Simulation summary

Ni$_2$As(001) surface (No. 129), sites: 2 / RPA, on RPBE's structures / adsorption energy of CO in the RPA: -1.18 eV